Calculated properties

NbCu3 [P4/mmm, tetragonal] by DFT-LDA → mean atomic volume 13 A^3/atom